First-principles data

According to HSE06, the Ti-Ca pair (TiZr–CaZr) in baddeleyite (zirconium oxide) (charge -1, spin 1/2, about C1 symmetry, nucleus: Zr with 7 O at 2.05 to 2.22 Å, 2.2 Å from the atom with the most spin) (remark: this charge is never the stable one) has a quadrupole interaction constant eQV_zz/h for zirconium-91 of -22.9 MHz, a nuclear quadrupole coupling asymmetry η of 0.56, an atomic spin population (Voronoi partitioning) of -0.006 electrons, a l = 0 projected spin population in the atom's PAW sphere of -0.001 electrons, a l = 1 component of the spin population in the atom's PAW sphere of -0.001 electrons and a d-orbital spin population in the atom's PAW sphere of -0.004 electrons.